{"formula": "thermal ALD of HfSi on Si-terminated HfSi(210) (axes b < c < a) from Hf(CH3)2Cp2, then SiH3N(CH3)2", "case": "doses: 10 Pa for 2 s then 100 Pa for 10 s, with 5 s purges", "xc": "a mean-field microkinetic model on RPBE//rev-vdW-DF2 (worse than guessing on published processes)", "remark": "this model missed its lab check; the model has no sink for the precursor's carbon, so any that stays limits growth; no growth of HfSi; that may be false, as this functional puts deposition too far uphill", "net Hf loading per cycle at T = 400 °C [atoms/nm²]": 0.00, "net Si loading per cycle at T = 400 °C [atoms/nm²]": 0.00}